Relaxed structures from a DFT study of Se on As's site at the As core of the 30° Shockley partial in GaAs (F-43m)

They can include metastable forms and reference structures, such as a clean host or a free molecule. Learned potentials proposed many of the starting structures, and made any amorphous part.

The defect in the dipole's cell (As287Ga288Se, charge -1), relaxed in r2SCAN:
576
Lattice="21.4436 -19.6645 0.9696 20.3312 19.6645 -0.8532 0 0 16.0337" pbc="T T T"
As 12.498 9.411 -0.354
Ga 28.73 10.255 -0.29
As 17.197 6.131 -0.181
As 24.156 6.128 -0.15
Ga 26.461 6.95 -0.205
As 19.494 9.397 -0.161
As 26.434 9.402 -0.209
Ga 14.835 10.218 -0.229
Ga 21.811 10.214 -0.156
As 14.855 12.677 -0.202
Ga 24.131 13.492 -0.152
As 21.915 2.853 -0.07
Ga 17.254 3.676 -0.116
Ga 24.219 3.675 -0.096
Ga 19.518 6.942 -0.149
As 21.817 12.669 -0.121
Ga 17.188 13.487 -0.128
As 24.167 15.947 -0.077
Ga 15.113 0.398 0.037
Ga 22.025 0.4 0.047
As 17.248 15.942 -0.042
Ga 19.581 16.773 -0.014
As 12.841 -0.431 0.126
Ga 26.859 -2.858 0.239
Ga 12.936 -2.882 0.261
As 29.295 -6.94 0.406
Ga 10.704 -6.164 0.432
As 10.667 -3.736 0.427
As 31.641 -3.587 0.397
Ga 31.623 -6.068 0.499
As 8.396 -6.976 0.592
Ga 6.144 -2.876 0.718
Ga 33.997 -2.807 0.864
As 6.253 -0.403 0.924
Ga 3.982 0.407 0.935
As 41.203 -0.427 1.116
Ga 38.921 0.411 1.17
As 4.235 2.868 1.202
As 34.157 -0.365 1.283
Ga 6.574 3.691 1.371
As 6.653 6.146 1.381
Ga 34.488 3.75 1.508
As 34.527 6.191 1.535
Ga 8.999 6.933 1.579
Ga 11.333 10.256 1.624
As 11.433 2.783 1.736
As 32.189 2.998 1.676
As 13.693 6.127 1.731
Ga 29.91 7.01 1.67
As 29.891 9.45 1.69
As 9.432 -0.561 1.774
Ga 13.743 3.666 1.809
As 27.624 6.142 1.79
Ga 16.021 6.945 1.809
As 16.004 9.403 1.789
As 22.965 9.392 1.844
Ga 18.33 10.215 1.841
Ga 25.275 10.212 1.804
As 25.269 12.661 1.837
As 18.43 2.855 1.911
As 25.383 2.858 1.911
Ga 20.742 3.669 1.921
Ga 27.679 3.685 1.851
As 20.681 6.123 1.864
Ga 22.994 6.94 1.854
As 18.345 12.672 1.877
Ga 20.667 13.491 1.894
As 23.22 -0.421 2.048
As 30.04 -0.409 1.955
Ga 25.519 0.404 2.01
As 20.719 15.947 1.978
Ga 23.042 16.779 1.955
As 16.244 -0.413 2.086
Ga 11.609 0.323 2.117
Ga 18.548 0.403 2.056
As 18.728 -16.789 2.213
Ga 21.042 -15.959 2.184
As 21.043 -3.686 2.188
Ga 16.383 -2.865 2.204
Ga 23.354 -2.873 2.192
As 21.106 -13.503 2.257
Ga 16.498 -12.666 2.312
Ga 23.425 -12.683 2.274
As 16.502 -10.217 2.331
As 23.45 -10.228 2.295
Ga 18.81 -9.403 2.291
Ga 25.776 -9.42 2.341
As 18.789 -6.952 2.269
As 25.769 -6.962 2.31
Ga 14.142 -6.135 2.337
Ga 21.099 -6.138 2.257
As 14.087 -3.685 2.28
As 28.051 -3.681 2.286
Ga 30.371 -2.821 2.322
Ga 11.866 -9.395 2.445
Ga 28.093 -6.137 2.382
Ga 32.165 0.657 2.377
As 30.453 -10.256 2.492
As 11.837 -6.946 2.45
As 32.793 -6.933 2.54
Ga 9.53 -2.857 2.452
Ga 7.24 -6.176 2.618
As 7.258 -3.741 2.686
Ga 35.136 -6.148 2.761
As 35.188 -3.691 2.847
Ga 37.545 -2.891 2.941
As 2.864 -0.418 2.958
Ga 0.572 0.414 3.029
Ga 7.58 0.369 2.958
As 37.78 -0.437 3.154
Ga 35.5 0.366 3.249
As 7.795 2.823 3.329
As 35.616 2.854 3.461
Ga 10.164 3.599 3.636
As 10.17 6.082 3.615
Ga 33.376 7.006 3.551
Ga 31.083 3.854 3.689
As 31.05 6.269 3.677
Ga 12.5 6.936 3.708
As 12.498 9.41 3.656
Ga 28.738 10.235 3.718
As 28.841 2.864 3.842
As 17.192 6.124 3.83
Ga 26.466 6.953 3.801
As 19.492 9.393 3.847
As 26.434 9.403 3.798
Ga 14.831 10.223 3.781
As 14.849 12.686 3.809
As 14.929 2.846 3.853
As 21.917 2.852 3.934
Ga 17.25 3.668 3.897
Ga 24.218 3.672 3.909
As 24.161 6.126 3.856
Ga 19.513 6.938 3.861
Ga 21.81 10.212 3.853
As 21.818 12.667 3.888
Ga 17.183 13.49 3.884
Ga 24.133 13.489 3.859
As 24.174 15.946 3.938
Ga 22.052 0.4 4.037
Ga 28.912 0.383 3.979
As 17.237 15.946 3.977
Ga 19.569 16.776 3.996
As 19.755 -0.418 4.051
As 26.629 -0.422 4.056
Ga 15.052 0.395 4.084
As 22.196 -16.786 4.175
Ga 17.578 -15.964 4.234
Ga 24.529 -15.958 4.194
As 17.569 -3.687 4.202
As 24.533 -3.696 4.22
Ga 19.87 -2.869 4.178
As 12.742 -0.436 4.192
As 17.641 -13.505 4.298
As 24.59 -13.502 4.276
Ga 19.951 -12.684 4.268
As 19.967 -10.228 4.291
Ga 15.345 -9.403 4.342
Ga 22.283 -9.412 4.295
As 15.321 -6.957 4.323
As 22.268 -6.958 4.271
Ga 17.624 -6.138 4.271
Ga 24.588 -6.149 4.298
Ga 12.927 -2.882 4.295
Ga 26.848 -2.867 4.254
Ga 26.922 -12.691 4.353
As 13.042 -10.221 4.416
As 26.955 -10.229 4.36
As 29.298 -6.934 4.414
As 31.656 -3.583 4.402
Ga 29.288 -9.408 4.47
Ga 10.676 -6.128 4.476
Ga 31.629 -6.066 4.505
As 10.629 -3.667 4.491
As 8.388 -6.987 4.603
Ga 6.163 -2.903 4.734
Ga 34.036 -2.844 4.857
As 6.347 -0.439 4.915
Ga 32.248 0.654 4.86
Ga 4.055 0.414 4.97
As 41.163 -0.423 5.126
Ga 38.872 0.413 5.201
As 4.245 2.874 5.223
As 34.368 -0.43 5.277
Ga 6.593 3.688 5.307
As 6.647 6.145 5.396
Ga 34.509 3.756 5.48
As 34.534 6.195 5.532
As 32.226 2.978 5.638
Ga 8.989 6.933 5.578
Ga 11.33 10.258 5.632
As 11.381 2.777 5.727
As 13.678 6.109 5.741
Ga 29.904 7.01 5.71
As 29.891 9.445 5.712
Ga 13.718 3.641 5.819
Ga 27.67 3.686 5.828
As 27.618 6.141 5.799
Ga 16.01 6.933 5.818
As 15.998 9.393 5.794
Ga 18.326 10.207 5.848
Ga 25.273 10.202 5.815
As 18.44 2.855 5.917
As 25.376 2.855 5.92
Ga 20.749 3.67 5.928
As 20.684 6.122 5.87
Ga 22.996 6.937 5.86
As 22.963 9.388 5.853
As 25.261 12.65 5.851
As 18.342 12.663 5.882
Ga 20.663 13.485 5.9
As 30.239 -0.35 5.95
Ga 18.596 0.404 6.039
Ga 25.483 0.402 6.044
As 20.712 15.941 5.981
Ga 23.031 16.777 5.96
As 16.311 -0.425 6.053
As 23.196 -0.426 6.067
As 18.72 -16.787 6.222
Ga 21.04 -15.959 6.192
As 21.041 -3.689 6.196
Ga 16.41 -2.877 6.202
Ga 23.351 -2.876 6.202
As 21.105 -13.503 6.265
Ga 16.504 -12.665 6.314
Ga 23.426 -12.682 6.281
As 16.504 -10.217 6.337
As 23.452 -10.225 6.303
Ga 18.812 -9.404 6.298
As 18.789 -6.954 6.277
As 25.777 -6.954 6.32
Ga 14.163 -6.162 6.336
Ga 21.099 -6.141 6.266
As 14.123 -3.714 6.27
As 28.074 -3.66 6.291
Ga 30.399 -2.783 6.321
Ga 11.615 0.36 6.255
Ga 11.88 -9.443 6.433
Ga 25.779 -9.414 6.354
As 11.869 -7.008 6.42
Ga 28.104 -6.122 6.39
As 30.452 -10.256 6.502
As 32.789 -6.931 6.551
Ga 7.235 -6.207 6.635
Ga 9.533 -3.006 6.614
As 7.229 -3.771 6.723
Ga 35.13 -6.146 6.78
As 35.171 -3.687 6.88
As 2.846 -0.42 6.939
Ga 37.522 -2.877 6.958
Ga 0.565 0.417 7.009
Ga 7.343 0.409 7.012
As 37.696 -0.416 7.196
As 9.522 -0.624 7.282
Ga 35.404 0.448 7.331
As 7.758 2.838 7.325
As 35.597 2.906 7.479
As 10.157 6.074 7.618
Ga 33.376 6.984 7.559
Ga 10.151 3.589 7.653
Ga 31.083 3.73 7.676
As 31.07 6.18 7.676
Ga 12.49 6.93 7.715
As 12.494 9.405 7.662
Ga 28.728 10.229 7.731
As 28.811 2.885 7.841
As 17.197 6.13 7.836
Ga 26.46 6.94 7.812
As 26.43 9.39 7.808
Ga 14.829 10.214 7.787
As 14.852 12.675 7.814
Ga 28.995 0.441 7.914
As 14.948 2.846 7.854
As 21.918 2.851 7.945
Ga 17.26 3.677 7.9
Ga 24.22 3.672 7.92
As 24.154 6.123 7.866
Ga 19.517 6.94 7.868
As 19.49 9.394 7.856
Ga 21.807 10.208 7.862
As 21.807 12.662 7.898
Ga 17.184 13.485 7.887
Ga 24.12 13.479 7.871
As 24.14 15.931 7.948
As 26.696 -0.411 8.034
As 17.24 15.941 7.973
Ga 19.569 16.773 8
As 12.965 -0.464 8.143
As 19.746 -0.419 8.069
Ga 15.211 0.403 8.059
Ga 22.039 0.398 8.057
As 22.189 -16.786 8.184
Ga 17.578 -15.957 8.247
Ga 24.52 -15.959 8.2
As 17.574 -3.692 8.214
As 24.54 -3.689 8.227
Ga 19.873 -2.87 8.188
As 17.637 -13.499 8.309
As 24.587 -13.502 8.283
Ga 19.949 -12.682 8.277
As 19.968 -10.226 8.3
Ga 22.284 -9.41 8.303
As 15.323 -6.969 8.335
As 22.271 -6.955 8.279
Ga 17.625 -6.144 8.281
Ga 24.592 -6.145 8.307
Ga 12.989 -2.927 8.289
Ga 26.858 -2.859 8.256
Ga 26.922 -12.699 8.363
As 13.038 -10.239 8.429
As 26.953 -10.234 8.374
Ga 15.343 -9.417 8.352
As 29.294 -6.936 8.424
As 31.64 -3.584 8.414
Ga 29.284 -9.409 8.478
Ga 10.737 -6.307 8.47
Ga 31.622 -6.065 8.516
As 10.758 -3.902 8.48
As 8.396 -7.005 8.615
Ga 6.111 -2.902 8.752
Ga 33.997 -2.805 8.88
As 6.151 -0.435 8.948
Ga 3.909 0.425 9.001
As 41.185 -0.426 9.115
Ga 38.908 0.413 9.177
As 4.22 2.873 9.238
As 34.158 -0.362 9.296
Ga 6.589 3.657 9.329
As 6.643 6.123 9.411
Ga 34.488 3.75 9.524
As 34.526 6.19 9.553
Ga 8.985 6.925 9.584
Ga 11.328 10.253 9.638
As 11.429 2.792 9.717
As 32.188 2.997 9.693
As 13.692 6.124 9.742
Ga 29.909 6.998 9.689
As 29.895 9.433 9.709
As 9.587 -0.643 9.838
Ga 13.744 3.664 9.821
As 27.623 6.135 9.808
Ga 16.018 6.943 9.825
As 16.001 9.4 9.804
Ga 25.276 10.206 9.822
As 18.44 2.857 9.927
As 25.382 2.855 9.929
Ga 20.748 3.672 9.937
Ga 27.678 3.68 9.869
As 20.685 6.125 9.88
Ga 22.996 6.939 9.871
As 22.965 9.39 9.861
Ga 18.326 10.211 9.858
As 18.336 12.667 9.894
As 25.269 12.655 9.855
Ga 20.656 13.484 9.912
As 30.039 -0.408 9.973
Ga 25.518 0.402 10.029
As 20.695 15.938 9.994
Ga 23.01 16.768 9.975
As 16.325 -0.422 10.093
As 23.219 -0.421 10.068
Ga 11.782 0.369 10.097
Ga 18.605 0.406 10.069
As 18.722 -16.788 10.229
Ga 21.035 -15.957 10.199
As 21.044 -3.686 10.207
Ga 16.423 -2.876 10.216
Ga 23.355 -2.873 10.21
As 21.103 -13.502 10.273
Ga 16.498 -12.668 10.329
Ga 23.424 -12.684 10.287
As 23.448 -10.228 10.313
Ga 18.81 -9.405 10.308
As 18.79 -6.954 10.288
As 25.768 -6.964 10.332
Ga 14.169 -6.168 10.35
Ga 21.1 -6.139 10.275
As 14.139 -3.718 10.295
As 28.05 -3.68 10.305
Ga 30.37 -2.821 10.34
As 16.502 -10.22 10.35
Ga 25.775 -9.422 10.365
Ga 28.091 -6.136 10.401
Ga 9.584 -3.037 10.44
Ga 32.166 0.657 10.395
As 30.45 -10.262 10.508
Ga 11.89 -9.467 10.463
As 11.887 -7.04 10.47
As 32.791 -6.935 10.556
Ga 7.244 -6.192 10.639
As 7.258 -3.752 10.704
Ga 35.133 -6.149 10.777
As 35.185 -3.692 10.863
Ga 7.495 0.33 10.905
Ga 37.54 -2.89 10.958
As 2.772 -0.43 10.976
Ga 0.507 0.417 11.044
As 37.778 -0.437 11.169
Ga 35.498 0.367 11.266
As 7.823 2.777 11.32
As 35.613 2.856 11.48
As 10.171 6.066 11.614
Ga 33.38 6.996 11.58
Ga 10.192 3.579 11.656
Ga 31.083 3.852 11.708
As 31.051 6.266 11.698
Ga 12.499 6.932 11.72
As 12.496 9.406 11.669
Ga 28.739 10.231 11.734
As 17.197 6.129 11.844
Ga 26.466 6.952 11.818
As 26.435 9.401 11.815
Ga 14.829 10.221 11.797
As 14.845 12.683 11.826
As 14.941 2.851 11.863
As 28.841 2.863 11.861
Ga 17.257 3.675 11.911
Ga 24.219 3.672 11.927
As 24.161 6.126 11.873
Ga 19.517 6.94 11.877
As 19.492 9.394 11.863
Ga 21.809 10.21 11.87
As 21.813 12.663 11.903
Ga 17.178 13.488 11.902
Ga 24.126 13.483 11.874
As 24.16 15.934 11.944
Ga 28.911 0.382 11.999
As 21.918 2.853 11.953
As 17.229 15.944 11.995
Ga 19.558 16.773 12.017
As 19.763 -0.416 12.085
As 26.626 -0.422 12.077
Ga 15.135 0.4 12.063
Ga 22.057 0.401 12.063
As 22.173 -16.787 12.197
Ga 24.505 -15.957 12.207
As 17.577 -3.688 12.231
As 24.531 -3.694 12.24
Ga 19.876 -2.868 12.201
As 12.862 -0.439 12.15
Ga 17.574 -15.963 12.252
As 17.637 -13.504 12.318
As 24.581 -13.503 12.296
Ga 19.947 -12.683 12.286
As 19.964 -10.227 12.311
Ga 22.279 -9.411 12.312
As 22.265 -6.957 12.29
Ga 17.629 -6.139 12.293
Ga 24.585 -6.147 12.317
Ga 12.96 -2.897 12.28
Ga 26.847 -2.866 12.273
Ga 26.921 -12.711 12.37
As 26.954 -10.243 12.385
Ga 15.348 -9.407 12.366
As 15.327 -6.961 12.353
As 29.297 -6.939 12.432
As 31.655 -3.585 12.42
As 13.048 -10.235 12.457
Ga 29.285 -9.414 12.485
Ga 10.715 -6.205 12.462
Ga 31.627 -6.069 12.522
As 10.697 -3.774 12.462
As 8.4 -6.993 12.619
Ga 6.136 -2.892 12.742
Ga 34.035 -2.846 12.875
As 6.247 -0.436 12.896
Ga 32.25 0.652 12.879
Ga 3.98 0.39 12.958
As 41.139 -0.425 13.155
Ga 38.856 0.412 13.226
As 4.212 2.849 13.239
Ga 6.555 3.639 13.243
As 34.371 -0.432 13.296
As 6.656 6.1 13.418
Ga 34.508 3.755 13.504
As 34.534 6.195 13.563
Ga 8.997 6.915 13.578
Ga 11.329 10.251 13.646
As 9.451 -0.566 13.686
As 11.422 2.772 13.727
As 32.226 2.977 13.657
Ga 29.904 7.016 13.728
As 29.892 9.451 13.732
Ga 13.737 3.661 13.835
Ga 27.67 3.688 13.847
As 13.691 6.123 13.751
As 27.619 6.143 13.817
Ga 16.019 6.943 13.833
As 16.003 9.4 13.81
Ga 25.277 10.213 13.831
As 18.439 2.858 13.935
As 25.376 2.857 13.938
Ga 20.748 3.672 13.946
As 20.686 6.125 13.888
Ga 22.998 6.941 13.877
As 22.967 9.393 13.869
Ga 18.329 10.21 13.865
As 18.343 12.665 13.899
As 25.273 12.662 13.862
Ga 20.664 13.485 13.917
As 30.24 -0.351 13.968
As 20.713 15.94 13.996
Ga 23.032 16.77 13.974
As 16.295 -0.416 14.088
As 23.193 -0.423 14.094
Ga 11.627 0.319 14.141
Ga 18.584 0.406 14.069
Ga 25.481 0.403 14.066
As 18.712 -16.788 14.243
Ga 21.028 -15.957 14.213
As 21.038 -3.686 14.222
Ga 16.401 -2.869 14.222
Ga 23.348 -2.874 14.223
As 21.099 -13.501 14.284
Ga 16.503 -12.662 14.337
Ga 23.418 -12.678 14.296
As 23.45 -10.223 14.32
Ga 18.81 -9.402 14.32
As 18.786 -6.951 14.303
As 25.776 -6.954 14.336
Ga 21.096 -6.138 14.287
As 14.111 -3.695 14.296
As 28.074 -3.661 14.309
Ga 30.398 -2.784 14.339
As 16.503 -10.214 14.364
Ga 25.777 -9.414 14.369
Ga 14.156 -6.145 14.356
Ga 28.104 -6.123 14.406
As 30.45 -10.27 14.516
Ga 11.878 -9.427 14.467
As 11.864 -6.99 14.461
Ga 9.543 -2.864 14.465
As 32.787 -6.936 14.567
Ga 7.245 -6.172 14.644
As 7.259 -3.735 14.711
Ga 35.128 -6.149 14.797
As 35.171 -3.69 14.899
Ga 37.522 -2.879 14.979
As 2.829 -0.427 14.956
Ga 7.577 0.201 14.984
Ga 0.556 0.415 15.032
As 37.697 -0.419 15.226
Ga 35.405 0.444 15.355
Se 7.81 2.816 15.356
As 35.598 2.902 15.5
As 10.167 6.094 15.635
Ga 33.372 7 15.586
Ga 10.307 3.631 15.692
Ga 31.084 3.734 15.694
As 31.07 6.186 15.695
Ga 12.51 6.938 15.731
Ga 28.997 0.443 15.931
As 14.94 2.851 15.872
As 28.813 2.887 15.858
As 19.726 -0.416 16.1
As 26.698 -0.41 16.052
As 22.188 -16.787 16.2
Ga 24.516 -15.95 16.216
As 17.556 -3.682 16.241
As 24.541 -3.687 16.244
Ga 19.859 -2.867 16.211
Ga 17.577 -15.958 16.268
As 17.638 -13.501 16.328
As 24.583 -13.498 16.297
Ga 19.949 -12.681 16.297
As 19.969 -10.226 16.319
Ga 22.283 -9.409 16.321
As 22.272 -6.955 16.297
Ga 17.615 -6.135 16.303
Ga 24.592 -6.142 16.323
Ga 26.918 -12.705 16.368
As 26.955 -10.239 16.383
Ga 15.336 -9.401 16.374
As 15.309 -6.951 16.362
As 13.03 -10.217 16.464
Ga 29.286 -9.415 16.491
